DFT results

formula & symmetry & case & functional & remark & result \\
\hline
trigonal In3NiPt2La3 & P31m & neutral Ni antisite on the Pt site, 27-atom cell & DFT (r2SCAN) & - & mean outward relaxation of the nearest neighbours around the defect -0.027 Å; maximum host-atom displacement 0.057 Å \\
tetragonal Ra2GeO4 & I4/mmm & - & PET-MAD-S 1.6 (machine-learned potential) & - & bulk modulus B 81 GPa \\
tetragonal SnRhIrHf & I-4m2 & - & DFT (LDA) & doubtful: the average over energy may be far from the value at the Fermi level itself, and can even change the other way & density of states within about 0.4 eV of the Fermi energy 0.473 states/eV per atom \\
Pt2RuSc3 & - & (10-10)-oriented film, about 12 Å thick ({211} on the underlying cubic axes), with Pd for the outermost Pt & DFT (r2SCAN) & - & density of states within about 0.2 eV of the Fermi energy 0.494 states/eV per atom \\
hexagonal CoMg15 & P-6m2 & substitutional Zn impurity at the Mg site (site 5 of 5), 1 in 45 & MACE-MPA-0 (machine-learned potential) & - & ΔE_sub -0.11 eV \\
monoclinic VTi2WC4 & C2/m & - & PET-OMAD-S (machine-learned potential) & - & bulk modulus B 275 GPa \\
Janus SnSSe & - & two-dimensional structure, 2 layers & r²SCAN+D3(BJ) & - & average nearest-neighbour interatomic distance 2.627 Å; separation of the outermost nuclei along the surface normal 9.142 Å; mean interlayer distance 6.103 Å \\
tetragonal Ru2SrGeAs & I4mm & (100) slab, 6.3 Å film & PET-OMAD-S (machine-learned potential) & - & E_surf 1.65 J/m² \\